{"formula": "wurtzite carborundum", "case": "biaxial ε∥ = +1.5%, (0001) plane", "xc": "HSE06@PBE", "calculated band gap [eV]": 3.33, "observed": "unstrained SiC (2H, P63mc): band gap 3.3 eV (indirect)"}
{"formula": "WCo2Al", "sg": "No. 225", "case": "spin-restricted", "xc": "DFT (PBE)", "calculated band gap [eV]": 0.00}